First-principles data

half-Heusler GdPdBi, 155Gd Mössbauer effect by r2SCAN+rVV10 => Gd Mössbauer isomer shift with respect to a source in SmPd3 0.43 mm/s, e²qQ for Gd -0.03 mm/s, Gd-site V_zz -0.069 ×10²¹ V/m², quadrupole asymmetry parameter for gadolinium 0.00
double perovskite La2CoFeO6 (#148) by GW (G0W0@r2SCAN) => calculated band gap 1.92 eV
Sc2TiIr3 (P4/mmm) by r2SCAN meta-GGA => distance between the nearest titanium and iridium atoms 2.66 Å, distance between the nearest scandium and iridium atoms 2.76 Å
C7H14CuN4S2 (#4) by r2SCAN+rVV10 => rigidity modulus 6.7 GPa, Young's modulus of elasticity 17.3 GPa, transverse contraction ratio 0.29, mass per unit volume 1.71 g/cc, bulk modulus under hydrostatic loading 13.7 GPa, Ranganathan–Ostoja-Starzewski anisotropy index 0.59